* ordered Ba₀.₂₅Sr₀.₇₅Te₀.₅Se₀.₅ in R3m, no. 160: r²SCAN theoretical band gap 2.11 eV